formula, space group, case, functional, remark, result
surface dissociation step O2(ad) → 2 O(ad) on iridium(111) with a pre-existing chlorine coverage of 7.8 atoms per nm², -, slab cell with a surface area of 1.03 nm², r2SCAN+rVV10//rev-vdW-DF2, "the same calculation in rev-vdW-DF2 missed its lab check on clean surfaces' barriers; the layer rearranges into a higher form than its reference, and a lower one may exist; the search may have missed a lower arrangement of the layer", "barrier height from the adsorbed reactant to the transition state 0.25 eV; reverse barrier height, Eb,rev, from products at infinite separation on the surface 1.79 eV; TS energy shift, covered minus clean surface, gas-referenced 0.82 eV"
"Si-O bond hydrolysis of SiF3-OGe(OH)3 (model of SiGe oxide) in water, aided by H3PO4", -, "with 3 extra explicit water molecules and 1 M etchant, via an associative route", ωB97M-V/SMD//B3LYP-D4, this method missed its lab check, "reactant-complex free energy at 25 °C, referenced to the free reactants 20.4 kJ/mol"
monoclinic HfO2, P21/c, "Te-for-O substitution (TeO), charge +2, on the O site with 3 Hf at 2.04 to 2.14 Å, atom: O with 3 Hf at 2.09 to 2.26 Å and 1 Te at 2.21 Å, 2.2 Å from the defect", PBEsol ΔSCF on r2SCAN geometries, such values missed their lab check, O 1s XPS chemical shift vs. the equivalent site in the defect-free crystal 0.67 eV; O 1s BE shift referenced to the mean over O sites in the pristine host 0.43 eV
reaction Ti(N(CH3)2)3(Cp)* → Ti(N(CH3)2)2(Cp)* + N(CH3)2* on Si/Ti-terminated C54-TiSi2(131) (axes a < b < c), -, -, RPBE//rev-vdW-DF2, -, TS energy vs. gas-phase reactant 1.15 eV
gaseous AlH(CH3)Br, -, -, ωB97X-D3(BJ), -, electric dipole moment 1.99 D
otherwise H-covered Si(110), -, "band of the Si-H stretch of SiH bonded to three Si (3 modes per cell) beside the reacting site before the step SiHCl3(g) → SiCl3* + H* (at two bonded surface atoms (bare Si and bare Si)), 1.3 nm² cell", PBEsol, not checked against measurements, IIR per cell (E ⊥ surface) 25 km/mol
a single W adatom on Cu(111) with Ta in a quarter of its top layer, -, -, r2SCAN+rVV10, "this method missed its lab check on metal adatoms; a lower site may have been missed; the added element's arrangement is assumed; one such structure, met by chance", "ΔE_ads relative to the free atom, after incorporation into or rearrangement of the surface -6.755 eV"
AuAl2, Fm-3m, "dissolved Ti, rich limits set by the pure elements or spontaneous vacancies, ignoring other compounds", optB86b-vdW on r2SCAN geometries, the same calculation in r2SCAN missed its lab check, "Q (V_Al mechanism, equilibrium, Au-rich, from the most stable site) 2.04 eV; Q (V_Al mechanism, equilibrium, Al-rich, from the most stable site) 2.70 eV"
Ir(CH2CHCH2)(CH2CCH2) adsorbed on Si-terminated IrSi(011) (b < a < c) precovered with 15.3 Si nm⁻², -, slab cell with a surface area of 1.57 nm², RPBE//rev-vdW-DF2, the same calculation in rev-vdW-DF2 missed its lab check on clean surfaces; the surface itself rearranges; the layer is metastable, "E_f [reference phases: Ir(s), CH4(g), H2(g)] 6.14 eV"
aqueous reaction between the NH2O⁻ anion and Si(OH)2F-CH2SiH3 (a cluster analogue of SiC or SiCO) that breaks the Si–C linkage, -, "with 3 extra explicit water molecules and 1 M etchant, via an associative route", r2SCAN-D4/SMD//B3LYP-D4, "this method missed its lab check; B3LYP-D4 and ωB97M-V disagree, so the saddle may be misplaced", ΔG‡ at 25 °C (maximum rise in G from the reactants or any prior minimum) 133.4 kJ/mol; log10(k_Eyring/s⁻¹) per bond at 25 °C with 1 mol/L etchant -10.6
one N atom replacing one O atom in amorphous Ga-Zn oxide (Ga:Zn atomic ratio 1:2), -, "O site with d(O–Ga) = 1.85 Å and d(O–Zn) = 2.01, 2.01, 2.10 Å in the defect-free cell", DD-PBE0, "a learned potential made the glass; not checked against measurements, and a related check on crystals missed; a single hole may be bound too weakly; one site in one model; may include the glass's own relaxation", (+/0) donor level below the conduction band 1.99 eV; (0/−) acceptor level below the conduction band 2.28 eV; (+/0) donor level above the valence band 2.02 eV; (0/−) acceptor level above the valence band 1.73 eV
amorphous In-Ga-Zn oxide (In:Ga:Zn = 1:2:1), -, "O atom (neighbours Ga at 1.85 Å (which has 4 O), Ga at 2.08 Å (5 O), In at 2.12 Å (5 O); 2.16 Å from the defect) at an O vacancy (charge +2; the missing O was bonded to 1 In and 3 Ga; nearest metals In at 2.0 Å, Ga at 2.3 Å, Ga at 2.3 Å, Ga at 2.6 Å and Ga at 3.4 Å)", r2SCAN ΔSCF, "not checked against measurements; a learned potential made the glass; includes a lasting rearrangement of the glass; without the cell's charged background, about 0.2 eV higher per unit of positive charge", "EB(O 1s) − ⟨EB(O 1s, defect-free film)⟩ 0.45 eV"
Zn2SnO4 (P4122) with Ta on 6.25% of the Zn sites (1.5×10²¹ cm⁻³), -, "periodic array of neutral dopants, site beside 6 O, at the undoped r2SCAN lattice, site symmetry 1, no spin-orbit coupling", TASK on r2SCAN geometries, not checked against measurements; its carriers are neither clearly free nor bound, "theoretical mean energy of the second-lowest minority-spin impurity band in the gap above the valence band edge 2.09 eV; theoretical bottom of the second-lowest minority-spin impurity band in the forbidden gap, referenced to the valence band top 1.82 eV; theoretical E_max of the second-lowest minority-spin gap-state band above the VB edge 2.17 eV; band filling of the second-lowest minority-channel impurity band inside the gap 100 %; percentage of the second-lowest minority-spin in-gap impurity band on Ta 6 %; weight of the second-lowest minority-spin in-gap impurity band on the atoms neighboring Ta 30 %"
α-quartz GeO2, P3121, "Pb on Ge's site, in the growth that favours it most, with chemical potentials relative to the elements of -1.85 eV for Pb and -3.08 eV for Ge", r2SCAN with HSE06 band edges + a polaron self-interaction correction, not converged with the cell's size; not checked against measurements, defect formation energy at the valence band maximum (q = +1) 1.24 eV
zinc blende AlN with Li on 12.5% of the cation sites and P on 12.5% of the cation sites, -, "stress-free, one quasi-random Al36Li6P6N48 cell", r2SCAN, not checked against measurements, relative energy (wurtzite phase = 0) -91.5 meV per formula unit
CTa2, P-3m1, Ru_{i} diffusion, optB86b-vdW on r2SCAN geometries, not checked against measurements, "migration energy in the (001) plane 2.97 eV; upper bound on the barrier to 3D long-range migration, Em 3.59 eV"
the aqueous cleavage of the In-N bond of In(OH)F(H2O)-NHIn(OH)2(H2O) (a cluster model of InN) by OH⁻, -, "3 further explicit waters, etchant at 1 mol/L, hydrolysis", r2SCAN-D4/SMD//B3LYP-D4, "this method missed its lab check; the metal has fewer neighbors than in many solids, so may react far more easily than its film; the metal may hold too few waters; ωB97M-V's barriers on metals are below measured ones; forms with a further bridge, which can be much lower, were left out", ΔG‡ at 25 °C (maximum rise in G from the reactants or any prior minimum) 65.4 kJ/mol; log10(k_Eyring/s⁻¹) per bond at 25 °C with 1 mol/L etchant 1.3
vitreous La2Si2O7, -, "reaction La-O + H2S → La-SH + H-O of one molecule with one La-O bond, attack on the La of one LaO9 unit, at a 2.64 Å bond selected for a low-lying TS and product, leaving O shared by 3 La at 95° and 138° to that bond", r2SCAN+rVV10, a learned potential made the glass; other bonds change too; the attacked bond doesn't fully break, change in zero-point energy from the isolated gas molecule and empty glass to the transition state 0.08 eV; zero-point energy correction to the reaction energy (relative to the free gas and the empty glass) 0.15 eV
bixbyite In2O3, -, "Co-for-In substitution (CoIn), 6-fold O-coordinated In site, mean distance 2.18 Å, total magnetic moment 4 μB for q = 0 and 3 μB for q = -1", DD-r2SCAN + one-dimensional multiphonon theory with HSE06 coupling, "the carrier changes its orbital on the way; a real capture probably passes through an excited state; the host also self-traps holes; from an extrapolated curve; other routes probably dominate; such values missed their lab check badly, and real capture can be far faster", "hole capture cross-section σp at room temperature via direct multiphonon emission, defect charge q = -1 before capture 1.9e-18 cm²"
"layered hexagonal phase of ZnO with a calcium cation fraction of 8.33%, constrained to stay flat", -, "on a wurtzite-phase (0001) template at +2% epitaxial strain, single quasirandom Zn44Ca4O48 supercell", r2SCAN, not checked against measurements, energy relative to the wurtzite film 133.3 meV per formula unit
SiH3CH3* decomposition to SiH2CH3* + H* over Co/Si-terminated CoSi(100) with 13.7 atoms/nm² of predeposited silicon, -, slab cell with a surface area of 1.17 nm², rev-vdW-DF2, -, "length of the breaking Si-H bond in the transition state 1.68 Å; ν_imag of the transition state (magnitude, slab frozen) 331 cm⁻¹; q_ads(TS), net Bader charge -0.15 e; ZPE correction to the forward barrier -0.08 eV"
ferroelectric LiO3Ta, R3c, Fe interstitial (Fe_{i}), r2SCAN, a lower state may be missing; the guest may have taken a host atom's site, "unpaired electron count at charge +5 3; unpaired electron count at charge +3 5; unpaired electron count at charge +2 4; unpaired electron count at charge +1 3; on-site magnetic moment of Fe in the +5 charge state, integrated over the PAW sphere 2.49 μB; on-site magnetic moment of Fe in the +3 charge state, integrated over the PAW sphere 4.10 μB"
monoclinic ZrO2, P21/c, "Tc on Zr's site, net spin 2 μB at charge -3 and 1 μB at charge -4, in a metastable form at charge -3", DD-r2SCAN, "one charge is never the lowest (negative U); the carrier changes its orbital on the way; one vibration describes it poorly; such barriers missed their lab check, and real ones can be far lower", "Marcus electron-capture barrier, q = -3 0.05 eV"
"GaN(0001), with three F for every four top Ga atoms", -, "reaction Ga(OCH3)* + F* + Si(CH3)3(OCH3)(g) → Ga(OCH3)2* + SiF(CH3)3(g) at a top Ga atom (originally bonded to 3 N and 3 F), 1.40 nm² cell", rev-vdW-DF2//r2SCAN+rVV10, not checked against measurements; the polar slab has an unscreened field, ΔE_uptake of the ligand -0.71 eV
amorphous 2:3:1 indium-gallium-zinc oxide, -, "Ga atom (bonded to 4 O at 1.85 to 1.93 Å), defect-free quenched configuration #3", r2SCAN, such values missed their lab check; a learned potential made the glass, quadrupole interaction constant C_Q of the ⁷¹Ga nucleus 23.6 MHz; ηQ 0.48
reaction cyclo[C(CHCH2)CHCHCHCH]* → cyclo[C(CCH2)CHCHCHCH]* + H* on Ru/Si-terminated CsCl-type RuSi(110) precovered with 14.4 Si per nm², -, slab cell with a surface area of 0.97 nm², r2SCAN+rVV10//rev-vdW-DF2, "the same calculation in rev-vdW-DF2 missed its lab check on clean surfaces' barriers; the surface itself rearranges; the layer rearranges into a higher form than its reference, and a lower one may exist; the barrier may be too high, as the path starts above the reactants' lowest state", barrier height from the adsorbed reactant to the transition state 1.64 eV
Al(CH3)3 on the Al/Rh-terminated (110) surface of RhAl at an initial Cl coverage of 5.9 atoms nm⁻², -, slab cell with a surface area of 1.01 nm², rev-vdW-DF2, "the layer rearranges into a higher form than its reference, and a lower one may exist", "net Bader charge of the adsorbate 0.28 e; work function change upon adsorption, ΔΦ -0.47 eV; ω_max of the adsorbate (harmonic) 3039 cm⁻¹"
TS1 for OH⁻-induced cleavage of the Si-Si bond of the Si cluster model Si(SiH3)(OH)2-SiH3 in water, -, "no further explicit waters, etchant at 1 mol/L, associative path; at this point: Si-O forms", ωB97M-V/SMD//B3LYP-D4, -, Wiberg bond order (WBO) of the silicon–silicon bond to the leaving group 0.90; central Si atomic charge (IAO) 1.12 e; net atomic charge of the leaving Si from IAO population analysis 0.29 e; Wiberg bond index of the forming Si–O bond 0.19
"gas-phase abstraction Ru(p-cymene)(1,3-cyclohexadiene) + OH → Ru(cyclo[C(CH(CH2)(CH3))CHCHC(CH3)CHCH])(1,3-cyclohexadiene) + H2O", -, "chd: 1,3-cyclohexadiene, cymene: p-cymene", ωB97X-D3(BJ), -, "activation entropy at 298 K and 1 bar relative to the separated reactants on the doublet surface -139.8 J/(mol K); ΔZPE‡ (doublet, relative to separated reactants) -5.8 kJ/mol"
Nb substituted at the Ni position in non-crystalline Ni55W45, -, site average, r2SCAN, a learned potential made the glass, net Bader charge of Nb 0.97 e; VB(Nb) 12.8 Å^3; magnetic moment of Nb 0 μB; distance from Nb to its nearest neighbor 2.43 Å
SeZn, -, "Al-N pair (AlZn–NSe), charge state 0, C_3v symmetry", PBEsol at r2SCAN's lattice, -, length of the Al–N bond at the defect center in a supercell of 64 lattice sites with single-k-point sampling 1.871 Å
N interstitial at the Σ3 (111)[1-10] symmetric tilt grain boundary in CsCl-type RuAl, -, area per solute atom of 0.62 nm², RPBE, not checked against measurements; the fracture surfaces are metastable, "Rice-Wang ΔW_sep per solute, no solute migration to a better surface site after cleavage (< 0 embrittling) -1.92 eV"